Simulation summary

CrVO3 (R32) | revTPSS (remark: doubtful: it includes the strain energy of another functional's geometry) | E_form: -2.12 eV/atom
Mg2Bi (P6/mmm) | PET-OMat-S (machine-learned potential) (remark: without LO-TO splitting) | highest-frequency Γ mode without LO–TO splitting: 227 1/cm
cinnabar-type HgTe | r2SCAN meta-GGA | cell length c: 10.39 Å | mass density: 8.317 g/cm³ | mean NN distance: 2.716 Å | minimum Hg–neighbor distance d_min: 2.716 Å [experiment: HgTe (coloradoite, F-43m): density = 8.07 g/cm³ (natural mineral)]
YCd4BiO4 (P4/mmm) | r2SCAN meta-GGA | G_VRH: 28.59 GPa | VRH-averaged elastic modulus E: 76.93 GPa | elastic stiffness constant C11: 124.8 GPa | elastic stiffness constant C12: 87.06 GPa | elastic stiffness constant C13: 54.05 GPa | elastic stiffness constant C33: 115.4 GPa